Simulation summary

1. Rh3CoAl4 in P4/mmm: v2-sregTM calculated bandgap energy 0.0 eV
2. (100) Ti2ZnAl3 surface in Cmmm, 3.8 Å film: PBEsol specific surface energy 2.0 J/m2
3. seligmannite (CuPbAsS3), H_i (q = 0) center, 24-atom cell: r2SCAN+rVV10 total magnetization of the cell 1 μ_B, highest spin magnetic moment among all atomic sites 0.308 μ_B
4. MnIr3 in I4/mmm, V_Mn (q = 0) center, 32-atom cell, Mn-rich: PET-OMat-S (machine-learned potential) formation energy E_f 2.4 eV
5. (100) Y3Te2Se surface in I4/mmm, 8.4 Å film: r²SCAN density of states within about 0.2 eV of the Fermi energy 0.676 states/eV per atom
6. NpFe2Si2 in I4/mmm, Cu_Fe center, 1 in 10: mBEEF (remark: doubtful: the cells may be in different spin or electronic states, so their differences needn't come from the stated change) density of states within about 0.4 eV of the Fermi energy 0.941 states/eV per atom, spin polarization near the Fermi level 35.59 %, total magnetization of the cell 12.64 μ_B, highest spin magnetic moment among all atomic sites 3.223 μ_B
7. Y3Au2Ag3 in P-62m: rev-vdW-DF2 (remark: doubtful: it includes the strain energy of another functional's geometry) formation energy -0.6 eV per atom
8. MgPd14Sb in P4/mmm, In_Pd center (site 1 of 5), 1 in 28: vdW-DF-cx (remark: doubtful: it includes the strain energy of another functional's geometry) ΔE_sub -1.7 eV
9. HfTiSn in P63/mmc: r²SCAN volume per atom 20 Å³ per atom
10. PbSi2 in P3m1, V_Si (q = 0) center (site 6 of 8), 36-atom cell: PBEsol density of states within about 0.4 eV of the Fermi energy 0.250 states/eV per atom
11. PdNi3B2 in Fmm2, Pd_Ni (q = 0) center (site 2 of 2), 36-atom cell, from the pure elements: r2SCAN+rVV10 formation energy E_f 0.7 eV
12. PuAl3 in Pm-3m, neutral Al vacancy, 32-atom cell: mTASK (remark: not the ground state) density of states within about 0.4 eV of the Fermi energy 0.880 states/eV per atom, spin polarization near the Fermi level 59.06 %, total magnetization of the cell 45.46 μ_B, highest spin magnetic moment among all atomic sites 5.324 μ_B